RbTlSnTe2 (C2/m, #12) was studied in r²SCAN+rVV10, where its atomic volume equals 39.4 Å³ per atom. Within r²SCAN+rVV10, TiTeSe4 (Imma, #74) is found to have an E_f of -0.63 eV/atom. CsBiCdI6 (P312) was studied in r²SCAN+rVV10, where its Bader volume averaged over Cs sites equals 41.0 Å3, its Bader volume averaged over Bi sites equals 24.5 Å3, its Bader volume averaged over Cd sites equals 18.7 Å3 and its Bader volume averaged over I sites equals 52.4 Å3. Within r²SCAN+rVV10, Rb3Ac3PuS8 (R-3m, #166) is found to have an effective density of states for holes at T = 300 K of 5.4e+19 cm⁻³, an energy separation to the next valence band of the same spin of 0.02 eV and an energy separation between the spin-up and spin-down valence-band maxima of 0.51 eV.